{"compound": "clean W(110)", "system": "reaction [C4H10O3P]H* + Hf(NEtMe)4 → [C4H10O3P]Hf(NEtMe)3* + HNEtMe (Hf(NEtMe)4 = tetrakis(ethylmethylamido)hafnium) at a full inhibitor layer of butylphosphonic acid (bound by BuPO3H2 → PC4H10O3* + ½ H2; 5.4 per nm²), simulation cell cross-section 1.48 nm²", "method": "optB88-vdW//r²SCAN+rVV10", "remark": "not checked against measurements; from a constrained structure, not a true saddle", "ΔETS (vs. separated reactants) [eV]": 5.13, "activation barrier relative to the adsorbed state [eV]": 6.12}
{"compound": "amorphous mixed oxide of indium, gallium and zinc in the atomic proportions 3:1:2", "system": "O atom (bonded to 2 In and 2 Zn at 1.98 to 2.21 Å) (the higher in coupling of 2 such), quenched structure 2, no defects", "method": "r²SCAN with semicore states", "remark": "such values missed their lab check; a learned potential made the glass; the sign means little, as η is near 1", "¹⁷O NMR quadrupolar coupling parameter C_Q [MHz]": 1.98}
{"compound": "gas-phase ion-pair formation e⁻ + Nb(NMe2)2 → Nb(NMe2)⁺ + NMe2⁻ + e⁻", "method": "ωB97M-V//ωB97X-D3(BJ)", "remark": "not checked against measurements", "Eth (thermochemical, 0 K) [eV]": 9.01}
{"compound": "a-InGaZnO₄ (cooling rate 3 K/ps)", "system": "O atom (neighbours Ga at 1.87 Å (which has 4 O), Ga at 1.91 Å (5 O), Zn at 2.15 Å (4 O), Zn at 2.24 Å (3 O); 3.17 Å from the defect) at an O vacancy (charge 0; the missing O was bonded to 1 Ga and 3 Zn; nearest metals Ga at 1.6 Å, Zn at 1.8 Å, Zn at 1.8 Å, Zn at 3.1 Å and Ga at 3.4 Å)", "method": "r²SCAN with half a core hole", "remark": "such values missed their lab check; a learned potential made the glass", "O K-edge absorption onset shift relative to the same atom without the defect [eV]": -0.36, "change in oxygen K-edge X-ray absorption centroid energy from that of the same atom without the defect [eV]": -0.08}
{"compound": "α-cristobalite SiO₂(101) slab terminated with NH₂ at 4.9 groups/nm²", "system": "reaction BuSH → SBu* + H* (by S-H scission, opening one of the surface's Si-O bonds; BuSH = butanethiol), 1.63 nm² surface unit cell, gas-phase pressure of 10 Pa", "method": "transition-state theory on HSE06-D3(BJ)//r²SCAN+rVV10", "remark": "r2SCAN+rVV10 missed its lab check on sticking probabilities; the slab has a lower form; the surface is metastable, as it has a lower form; with estimated vibrations", "log10 of the rate constant from the adsorbed state in s⁻¹ at 250 °C": -7.9}
{"compound": "β-ZrF₄(100) carrying one extra ZrF₄ formula unit", "system": "reaction Zr* + F* + C2H6(g) → Zr(C2H5)* + HF(g) at the added Zr atom (originally bonded to 6 F), 1.54 nm^2 surface supercell", "method": "rev-vdW-DF2//r²SCAN+rVV10", "remark": "not checked against measurements", "reaction energy for uptake of the ligand [eV]": 2.07}
{"compound": "clean Ir(111)", "system": "C atom (bonded to H, 2 C and Zr; one of 5 alike) of intact adsorbed ZrCp(NMe2)3, surface concentration Γ = 0.98 nm⁻²", "method": "r²SCAN on r²SCAN+rVV10 geometries", "remark": "at best metastable, as a reacted form is lower; the hole is probably overscreened in this small cell; a charge-transfer final state, so the main line may lie higher", "Bader atomic charge q(C) in the core-hole final state, hole charge counted [e]": -1.29, "screening electrons gained by the adsorbate with the core hole (Bader count, which overstates charge transfer)": 0.76}
{"compound": "dissociation of adsorbed I2 to 2 adsorbed I atoms on the Si termination of PtSi(011) (cell with b < a < c)", "method": "harmonic transition-state theory on optB88-vdW//rev-vdW-DF2", "remark": "the same calculation in rev-vdW-DF2 missed its lab check on barriers; no saddle, as the path falls straight to the products; a reactant or product has no intact minimum", "log10(k_rev/s⁻¹) at 300 °C, per site at unit coverages": 5.5}
{"compound": "the gas-phase addition MoO2I2 + HCHO → Mo(HCOO)(OH)I2", "method": "CCSD(T)//ωB97X-D3(BJ)", "remark": "not checked against measurements; its basis overbinds saddles with such heavy atoms, so the barrier is probably too low", "singlet TS enthalpy at 298 K with respect to the isolated reactants (step 1 of 2) [kJ/mol]": 79.3}
{"compound": "methylcyclopentadienyl (MeCp) adlayer on the (211) face of rhodium", "system": "cell cross-section 1.78 nm^2", "method": "r²SCAN+rVV10//rev-vdW-DF2", "remark": "not checked against measurements; the slab's lower magnetic state isn't used", "adlayer formation energy per adsorbate at 0.6/nm², with gaseous CH₄ and H₂ as reference states [eV]": 4.42, "adlayer formation energy per adsorbate at 1.1/nm², with gaseous CH₄ and H₂ as reference states [eV]": 4.44, "adlayer formation energy per adsorbate at 1.7/nm², with gaseous CH₄ and H₂ as reference states [eV]": 4.54, "adlayer formation energy per adsorbate at 2.2/nm², with gaseous CH₄ and H₂ as reference states [eV]": 4.58, "adlayer formation energy per adsorbate at 2.8/nm², with gaseous CH₄ and H₂ as reference states [eV]": 4.94, "adlayer formation energy per adsorbate at 3.4/nm², with gaseous CH₄ and H₂ as reference states [eV]": 5.28}
{"compound": "a free-standing (001) film of 6 cation layers cut from polar orthorhombic (Pca21) HfO2", "system": "polar axis c, with 2 × (O replaced by NH) on each face per 26 Å² cell, faces named by its polarization as cut", "method": "r²SCAN+rVV10", "remark": "not checked against measurements; the film left that phase as it relaxed, and what it became depends on the search", "mean QTAIM charge of the cations in cation plane 1 from the surface at the positive end of the polarization [e]": 2.51, "mean QTAIM charge of the cations in cation plane 2 from the surface at the positive end of the polarization [e]": 2.62, "mean QTAIM charge of the cations in cation plane 3 from the surface at the positive end of the polarization [e]": 2.65, "mean QTAIM charge of the cations in cation plane 4 from the surface at the positive end of the polarization [e]": 2.65, "mean QTAIM charge of the cations in cation plane 5 from the surface at the positive end of the polarization [e]": 2.62, "mean QTAIM charge of the cations in cation plane 6 from the surface at the positive end of the polarization [e]": 2.51}
{"compound": "gas-phase reaction AlEt2Cl + HF → AlEtFCl + C2H6", "method": "transition-state theory on CCSD(T)//PBE0-D3(BJ)", "remark": "not checked against measurements; the reactants first form a complex; the barrier from the reactants' complex may be much higher", "log10 of the pseudo-first-order rate coefficient (s⁻¹) at 200 °C under 100 Pa of the co-reactant": 4.3, "log10 of the pseudo-first-order rate coefficient (s⁻¹) at 300 °C under 100 Pa of the co-reactant": 4.0, "log10 of the pseudo-first-order rate coefficient (s⁻¹) at 400 °C under 100 Pa of the co-reactant": 3.9}
{"compound": "O-deficient site (V_O) with 2 H added, close to the a-HfO₂/a-SiO₂ interface", "system": "0.3 Å from interface 1 on the amorphous HfO₂ side", "method": "DFT-HSE06", "remark": "one site in one model; the passivant doesn't stay bonded at the defect; this method missed its lab check", "isotropic Hf-177 hyperfine coupling constant of the atom with the largest spin density, charge state +3 [MHz]": 106.8}
{"compound": "clean Si-terminated MoSi₂(001) surface (C11b)", "system": "cleavage plane chosen to leave the surface layer 1.33 Å above the adjacent (Si) layer, primitive (1×1) cell", "method": "DFT-r2SCAN", "first-to-second-layer spacing relaxation, Δd12 (contraction negative) [%]": -2.1}
{"compound": "CaNi₂Ge₂", "space_group": "#139", "method": "RPBE + Boltzmann transport", "remark": "the same calculation in r2SCAN missed its lab check", "a-axis phonon-limited resistivity at 295 K [μΩ-cm]": 21.7, "electron-phonon resistivity at 295 K along [001] [μΩ-cm]": 18.4, "average electrical resistivity over crystal directions at 295 K, phonon scattering only [μΩ-cm]": 20.5}
{"compound": "gas-phase electron-impact dissociative ionization e + FeOBr₂ → FeOBr⁺ + Br + 2e", "method": "PBE0-D3(BJ)//ωB97X-D3(BJ)", "remark": "not checked against measurements", "Eth (thermochemical, 0 K) [eV]": 11.92}